Simulation summary

melt-quenched amorphous 75SiO2·13.1B2O3·11.9Al2O3 was studied in r2SCAN+rVV10 (remark: a learned potential made the glass; the cells have voids), where its optical dielectric constant equals 2.21 and its ε_static equals 4.26.